gas-phase protolysis WH2Cp2 + CH3OH → WH(CH3O)Cp2 + H2 | ωB97M-V//ωB97X-D3(BJ) | transmission coefficient κ (Eckart tunneling, highest TS, 100 °C) 4.9 | transmission coefficient κ (Eckart tunneling, highest TS, 200 °C) 2.4 | transmission coefficient κ (Eckart tunneling, highest TS, 300 °C) 1.7 | transmission coefficient κ (Eckart tunneling, highest TS, 400 °C) 1.5
dissociation of adsorbed SiI into adsorbed I and Si on Si-terminated tetragonal MoSi$_{2}$(112) | optB88-vdW//rev-vdW-DF2 (remark: not checked against measurements; the surface itself rearranges) | reaction energy E$_{rxn}$, non-interacting separate adsorbates -0.57 eV